{"compound": "hexagonal In₂CaAs₂", "space_group": "P6₃/mmc, No. 194", "method": "r2SCAN+rVV10", "bulk modulus B0 [GPa]": 55}